| Formula | Symmetry | Case | Theory | Remark | Result |
|---|---|---|---|---|---|
| Al3Co | Pm-3m | - | EAM (force field) | - | longitudinal speed of sound in a polycrystal 6.522 km/s; transverse speed of sound in a polycrystal 3.468 km/s; elastic Debye temperature 465.9 K |
| cubic Zr3VO8 | Pm-3m, #221 | - | GGA-PBEsol | - | lattice constant a 4.985 Å; density 6.065 g/cm³; mean distance to the nearest neighbour 2.126 Å |
| MgZr2N3Br | P4/mmm | on the lattice of MgZr2N3I | PET-OMAD-S (machine-learned potential) | - | bulk modulus 65 GPa |
| trigonal In6GaAlN8 | P3m1, #156 | - | GGA-PBEsol | - | lattice constant a 6.866 Å; lattice constant c 5.568 Å; density 6.556 g/cm³; mean distance to the nearest neighbour 2.006 Å |
| MoCo2 | Fd-3m | +2.4% biaxial strain in the (001) plane, other dimensions held | rev-vdW-DF2 | - | net magnetic moment 0.5 μB per atom |
| tetragonal Ag2Li4BiSb | P4/nmm, #129 | - | GGA-PBEsol | - | volume 18 Å³ per atom |
| monoclinic MgZnSi2N4 | Pc, #7 | +2.4% uniaxial strain along [010] | GGA-PBEsol | - | lattice constant a 5.006 Å; lattice constant b 5.390 Å; lattice constant c 8.041 Å; density 3.943 g/cm³; mean distance to the nearest neighbour 1.828 Å; shortest distance from N to its first shell of neighbours 1.744 Å |
| tetragonal CsMn2P2 | I4/mmm, #139 | -1.6% biaxial strain in the (001) plane | GGA-PBEsol | - | net magnetic moment 0.7 μB per atom |
| tetragonal HfZrO4 | P-4m2, #115 | -0.5% uniaxial strain along [001] | GW (G₀W₀@PBE) | - | calculated band gap 5.8 eV |
| monoclinic In6Al2N7As | Cm, #8 | - | PET-OMAD-S (machine-learned potential) | - | formation energy -0.2 eV per atom |
| rhombohedral In4AlAs5 | R3m, #160 | - | WC | doubtful: it includes the strain energy of another functional's geometry | formation energy -0.2 eV per atom |
| hexagonal WHfMo2S8 | P-6m2, #187 | - | r²SCAN | - | density of states within about 0.4 eV of the Fermi level 0.108 states/eV per atom |
| tetragonal CdCrF4 | I4/mcm, #140 | - | GGA-PBE | - | lattice constant a 5.485 Å; lattice constant c 10.67 Å; density 4.976 g/cm³; mean distance to the nearest neighbour 2.050 Å; shortest distance from Cr to its first shell of neighbours 1.984 Å; longest distance from Cr to its first shell of neighbours 1.984 Å |
| SnRuAs2 | R3m | at 1 GPa | GGA-PBE | - | density of states within about 0.2 eV of the Fermi level 0.636 states/eV per atom; mean Fermi velocity 4.552 10⁵ m/s |
| trigonal YScAlN3 | P3m1, #156 | - | GGA-PBE | - | mean electronic relative permittivity 9.447; long-wavelength refractive index (mean over directions) 3.074; lowest optical phonon at the zone centre (negative if imaginary) 141.5 cm⁻¹ |
| GeSe | - | nanosheet | LAK | - | mean electron effective mass 0.33 electron masses |
| GeSi3 | Pmn21 | +0.75% biaxial strain in the (001) plane | GGA-PBEsol | - | lowest optical phonon at the zone centre (negative if imaginary) 97.27 cm⁻¹ |
| orthorhombic Ag3PS4 | Pmn2_1, #31 | +2.4% biaxial strain in the (001) plane | r²SCAN | - | longest distance from P to its first shell of neighbours 2.075 Å; strain normal to the (001) plane -2.637 % |
| GaN | - | -1% uniaxial strain along [0001] | r²SCAN | - | energy relative to the unstrained cell 1.275 meV/atom; uniaxial stress, positive in tension -3.334 GPa |
| Hg2AsBr | P3m1 | - | PET-OMat-S (machine-learned potential) | without LO-TO splitting | highest zone-center phonon frequency 185 cm⁻¹ |
| Sn2GeS6 | - | sheet | HSE | - | ionization potential 7.3 eV |
| triclinic Rb4MnGe2O7 | P-1, #2 | - | PBE+U | - | formation energy -2.0 eV per atom |
| tetragonal KLaZr2O6 | P4/mmm, #123 | - | PBEsol+U | - | mean electron effective mass 0.57 electron masses |
| MgCdTe2 | P3m1 | +1.5% shear strain between [1-100] and [0001] | HSE06@PBE | - | calculated smallest direct gap 1.939 eV |